First-principles data

Q: What does r2SCAN give for a gallium dopant on an aluminum site (4-fold site) in La₂PdAl₂ in #12 (on 1 of 12 sublattice sites)?
A: The average DOS within approximately ±0.4 eV of the Fermi level is 0.748 states/eV per atom.

Task: estimate the LDA result for TiNi₂Al₅ in #10.
Answer: average DOS within approximately ±0.4 eV of the Fermi level 0.614 states/eV per atom

Task: estimate the r2SCAN+D3(BJ)-ATM+SOC result for Ti₂W₂C₃ in #160.
Answer: average DOS within approximately ±0.4 eV of the Fermi level 0.411 states/eV per atom

Task: estimate the EV93 result for a neutral vacancy on the ruthenium sublattice in Y₂RuPt₃Ga₄ in #115 (cell size N_atoms = 40).
Answer: average DOS within approximately ±0.4 eV of the Fermi level 0.505 states/eV per atom

Task: estimate the r2SCAN+rVV10 result for Ir₄Ni₅ in #139.
Answer: average DOS within approximately ±0.4 eV of the Fermi level 1.371 states/eV per atom

Task: estimate the WC result for a chlorine dopant on a phosphorus site (next to 4 Hf and 2 Sc) in Sc₃Hf₅P₈ in #166 (x_Cl = 12.5%).
Answer: average DOS within approximately ±0.4 eV of the Fermi level 0.330 states/eV per atom

Q: What does HSE06 give for ScRh₆As₄ in #187?
A: The average DOS within approximately ±0.4 eV of the Fermi level is 0.400 states/eV per atom.

Task: estimate the r2SCAN result for a neutral vacancy on the scandium sublattice (3-fold site) in Sc₃GeN₂ in #194 (cell size N_atoms = 36).
Answer: average DOS within approximately ±0.4 eV of the Fermi level 0.202 states/eV per atom

Task: estimate the PBEsol result for V₁₅Rh in #221.
Answer: average DOS within approximately ±0.4 eV of the Fermi level 1.399 states/eV per atom

Task: estimate the r2SCAN result for a molybdenum dopant on a tantalum site in Ta₂Pd in #69 (on 1 of 18 sublattice sites).
Answer: average DOS within approximately ±0.4 eV of the Fermi level 0.704 states/eV per atom

Task: estimate the PBEsol result for a silicon dopant on a carbon site in Hf₃Zr₂CN₄ in #107 (on 1 of 5 sublattice sites).
Answer: average DOS within approximately ±0.4 eV of the Fermi level 0.277 states/eV per atom

Q: What does PBEsol give for a lead dopant on a tin site (site 1 of 2) in Mg₂Sn₅ in #127 (x_Pb = 10%) (remark: doubtful)?
A: The average DOS within approximately ±0.4 eV of the Fermi level is 0.469 states/eV per atom.

Q: What does PBEsol give for Ni substituting for Pt in Pt2Si3 in P63/mmc (1 in 16)?
A: The average DOS within approximately ±0.4 eV of the Fermi level is 0.291 states/eV per atom.

Q: What does r2SCAN give for a cadmium dopant on a gold site in ZrAu₂ in #139 (on 1 of 18 sublattice sites)?
A: The average DOS within approximately ±0.4 eV of the Fermi level is 0.544 states/eV per atom.

Task: estimate the MS1 result for Ti3VMn4 in P4/mmm.
Answer: average DOS within approximately ±0.4 eV of the Fermi level 1.041 states/eV per atom

Task: estimate the r2SCAN+D3(BJ) result for a neutral vacancy on the iodine sublattice (site 1 of 2) in LaI₂ in #8 (cell size N_atoms = 36).
Answer: average DOS within approximately ±0.4 eV of the Fermi level 0.847 states/eV per atom

Task: estimate the r2SCAN result for an aluminum dopant on a germanium site (next to 6 Pd and 3 Pt) in PdPtGe in #157 (on 1 of 9 sublattice sites).
Answer: average DOS within approximately ±0.4 eV of the Fermi level 0.255 states/eV per atom

Q: What does r2SCAN give for a neutral Ge-on-Ni antisite (next to 6 Ga, 1 Ge and 6 Ni) in Ni4Ga3Ge in R3 (32-atom cell)?
A: The average DOS within approximately ±0.4 eV of the Fermi level is 0.328 states/eV per atom.

Task: estimate the SOGGA11 result for a neutral tin antisite on the titanium site in Ti₂CuSn in #123 (cell size N_atoms = 32).
Answer: average DOS within approximately ±0.4 eV of the Fermi level 0.923 states/eV per atom

Q: What does PBEsol give for a neutral La interstitial in Ca6LaTe8 in I4/mmm (30-atom cell)?
A: The average DOS within approximately ±0.4 eV of the Fermi level is 0.164 states/eV per atom.

Task: estimate the HSE06 result for Sr₂Ru₂O₇ in #141.
Answer: average DOS within approximately ±0.4 eV of the Fermi level 0.199 states/eV per atom, spin polarization near the Fermi level -41.82 % and largest local spin magnetic moment μ_spin 1.792 Bohr magnetons

Task: estimate the AM05 result for MnTi₂O₄ in #141.
Answer: average DOS within approximately ±0.4 eV of the Fermi level 0.545 states/eV per atom, spin polarization near the Fermi level -26.91 % and largest local spin magnetic moment μ_spin 4.076 Bohr magnetons

Q: What does HSEsol give for a neutral vacancy on the boron sublattice (site 6 of 8) in Fe₅Co₃B₈ in #6 (cell size N_atoms = 32)?
A: The average DOS within approximately ±0.4 eV of the Fermi level is 0.254 states/eV per atom, the spin polarization near the Fermi level is -15.08 %, the M_tot per cell is 29.22 Bohr magnetons and the largest local spin magnetic moment μ_spin is 2.711 Bohr magnetons.

Task: estimate the r2SCAN result for an iron dopant on a nickel site in CoPtNi₂ in #123 (x_Fe = 12.5%).
Answer: average DOS within approximately ±0.4 eV of the Fermi level 0.874 states/eV per atom, spin polarization near the Fermi level -65.90 %, M_tot per cell 17.78 Bohr magnetons and largest local spin magnetic moment μ_spin 3.114 Bohr magnetons

Q: What does HSE06 give for an antimony dopant on a tin site (site 2 of 2) in NbMoSn₂S₈ in #25 (on 1 of 4 sublattice sites)?
A: The average DOS within approximately ±0.4 eV of the Fermi level is 0.234 states/eV per atom.

Task: estimate the PBEsol result for Fe₃Ga₂ in #166.
Answer: average DOS within approximately ±0.4 eV of the Fermi level 0.700 states/eV per atom, spin polarization near the Fermi level -28.30 % and largest local spin magnetic moment μ_spin 2.255 Bohr magnetons

Task: estimate the HSE12s result for a neutral Pt-on-Si antisite (6-fold site) in MgScPt4Si2 in Amm2 (24-atom cell).
Answer: average DOS within approximately ±0.4 eV of the Fermi level 0.297 states/eV per atom

Q: What does r2SCAN+SOC give for In substituting for Pb in Ca5Pb3 in P63/mcm (1 in 12)?
A: The average DOS within approximately ±0.4 eV of the Fermi level is 0.535 states/eV per atom.

Q: What does SCAN+rVV10 give for a tantalum dopant on an yttrium site in LaY₂In₉ in #123 (on 1 of 4 sublattice sites)?
A: The average DOS within approximately ±0.4 eV of the Fermi level is 0.428 states/eV per atom.

Q: What does r2SCAN give for a neutral vacancy on the indium sublattice in SrAu₄ZnIn in #119 (cell size N_atoms = 28)?
A: The average DOS within approximately ±0.4 eV of the Fermi level is 0.290 states/eV per atom.

Task: estimate the WC result for Mn2Sn3O8 in C2/m.
Answer: average DOS within approximately ±0.4 eV of the Fermi level 0.063 states/eV per atom, spin polarization near the Fermi level 95.72 % and largest local spin magnetic moment μ_spin 4.604 Bohr magnetons

Task: estimate the LDA result for a neutral selenium antisite on the molybdenum site (site 1 of 3) in NbMo₃S₂Se₆ in #8 (cell size N_atoms = 24).
Answer: average DOS within approximately ±0.4 eV of the Fermi level 0.443 states/eV per atom